{"compound": "tetragonal BaCoZn2Ga", "space_group": "P4/mmm, no. 123", "method": "DFT (r2SCAN)", "volume-normalized absorption cross section of a small nanosphere in water (400–700 nm) [μm²/μm³]": 12, "volume-normalized absorption cross section of a small nanosphere in water (700–1350 nm) [μm²/μm³]": 3.6}
{"compound": "orthorhombic Ca5IrAu2", "space_group": "Pbam, no. 55", "method": "DFT (r2SCAN)", "volume-normalized absorption cross section of a small nanosphere in water (400–700 nm) [μm²/μm³]": 34, "volume-normalized absorption cross section of a small nanosphere in water (700–1350 nm) [μm²/μm³]": 6.9}
{"compound": "rhombohedral Ba2RuPdGa6", "space_group": "R-3m, no. 166", "method": "DFT (r2SCAN)", "volume-normalized absorption cross section of a small nanosphere in water (400–700 nm) [μm²/μm³]": 15, "volume-normalized absorption cross section of a small nanosphere in water (700–1350 nm) [μm²/μm³]": 6.2}
{"compound": "ScCo2", "space_group": "Fd-3m", "method": "DFT (r2SCAN)", "volume-normalized absorption cross section of a small nanosphere in water (400–700 nm) [μm²/μm³]": 14, "volume-normalized absorption cross section of a small nanosphere in water (700–1350 nm) [μm²/μm³]": 3.5}